DFT (PBE) gives the (11-20) WC-type niobium nitride surface (8.9 Å thick layer) an E_surf of 2.85 J m⁻².
DFT (PBEsol) predicts that the (11-20) K₂PtC₂ surface (P-3m1) (7.6 Å thick layer) has an E_surf of 0.43 J m⁻².
DFT (PBEsol) gives the (11-20) 1H-CaAlSi surface (P-6m2) (8.4 Å thick layer) (remark: doubtful: it includes the strain energy of another functional's geometry) an E_surf of 1.14 J m⁻².
WC predicts that the (010) Al₃P₂As surface (Imm2) (17.8 Å thick layer) (remark: doubtful: it includes the strain energy of another functional's geometry) has an E_surf of 0.98 J m⁻².
optB86b-vdW predicts that the (111) CaF2-type cobalt disilicide surface (9.2 Å thick layer) (remark: doubtful: it includes the strain energy of another functional's geometry) has an E_surf of 1.80 J m⁻².
DFT (PBEsol) gives the (10-10) surface of PdNi (R-3m) (3.8 Å film) an E_surf of 2.06 J m⁻².
MACE-MPA-0 (machine-learned potential) gives the (001) Mg₄Sb₂O surface (I4/mmm) (7.2 Å thick layer) an E_surf of 0.39 J m⁻².
revTPSS gives the (0001) SrCd₂As₂ surface (P-3m1) (14.7 Å thick layer) (remark: doubtful: it includes the strain energy of another functional's geometry) an E_surf of 0.51 J m⁻².
r2SCAN meta-GGA gives the (10-10) ordered Hf₀.₅Zr₀.₅N surface (R-3m) (3.7 Å thick layer) (remark: doubtful: it includes the strain energy of another functional's geometry) an E_surf of 2.67 J m⁻².
SevenNet-0 (machine-learned potential) gives the (11-20) LaY surface (P-6m2) (5.3 Å thick layer) an E_surf of 0.46 J m⁻².
r2SCAN meta-GGA predicts that a (11-20) slab of YAlO₃ (yttrium orthoaluminate) (R-3c) (5.3 Å thick layer) has an E_surf of 1.40 J m⁻².
optB88-vdW predicts that the (110) B2 TiZn surface (4.4 Å thick layer) has an E_surf of 1.76 J m⁻².